tetragonal CuAg2SbSe4 (#121), same cell size and shape as Ag2CuSbS4 by PBEsol → calculated energy band gap 0.0 eV
α-MoTe2, [1-100]–[0001] shear strain: +1.5% by SCAN → calculated energy band gap 0.9 eV; vs measured: unstrained MoTe2 (2H, P63/mmc): band gap 1.0 eV (bulk, indirect)
orthorhombic ordered Mg0.2Hg0.8Se0.2Te0.8 (#44) by B3PW91 → calculated energy band gap 0.5 eV
cubic double perovskite TaAlSr2O6 by QSGW → calculated energy band gap 6.6 eV
orthorhombic ZrGe (#63), -1.5% equibiaxial strain in (001) by OFR2 → calculated energy band gap 0.0 eV; vs measured: unstrained ZrGe (Pnma): band gap 0 eV (metallic, no gap)
hexagonal NbWS2Se2 (#187) by HSE06+D3(BJ) → calculated energy band gap 0.0 eV
Sc5SbAs4 (Immm) by r2SCAN+rVV10 → calculated energy band gap 0.0 eV
2H-WS2, at p = 2 GPa by LDA → calculated energy band gap 0.8 eV; vs measured: WS2 (P63/mmc) at ambient pressure: band gap 1.4 eV (bulk, indirect)
monoclinic Sn2AuSb (#12) by HISS → calculated energy band gap 0.0 eV
tetragonal K2Rb4OTe2 (#139) by DD-RSH-CAM → calculated energy band gap 3.0 eV
cubic Al4Co3Sc (#229) by PBEsol → calculated energy band gap 0.0 eV
rhombohedral GaBP2 (#160), +3% equibiaxial strain in (0001) by PBEsol → calculated energy band gap 0.6 eV